PBEsol gives TiCrPt4 (space group Pmmm) a mean atomic volume of 14 Å³ per atom.

r2SCAN predicts that Sr₃O₂ (space group P4/nmm) (remark: the magnetic order is undecided) has a magnetic moment per atom of 0.0 Bohr magnetons per atom.